DFT results

r²SCAN predicts that tetragonal La5ScIn2N2 [I4/mmm] has an enthalpy of formation of -1.04 eV atom⁻¹.
RPA@r²SCAN predicts that trigonal MgAu2ZnAl [P3m1] has an enthalpy of formation of -0.40 eV atom⁻¹.